First-principles data

* orthorhombic gold tin iridium selenide (AuSnIrSe$_{3}$) in Cmcm: r²SCAN electric field gradient V$_{zz}$ at Au -26.5 ×10²¹ V/m², asymmetry parameter of the electric field gradient at Au 0.85, Au quadrupolar coupling constant C$_{Q}$ (absolute value) 351 MHz, highest-frequency Au NQR line 195 MHz
* orthorhombic calcium cadmium arsenide (Ca$_{2}$CdAs$_{2}$) in Cmc2$_{1}$: r²SCAN with spin–orbit coupling conductivity-to-relaxation-time ratio (undoped, a direction, 600 K) 1.1e-05 ×10¹⁸ per Ω m s, undoped conductivity σ along lattice vector b divided by scattering time τ at 600 K 5.7e-06 ×10¹⁸ per Ω m s, undoped conductivity σ along lattice vector c divided by scattering time τ at 600 K 5.4e-06 ×10¹⁸ per Ω m s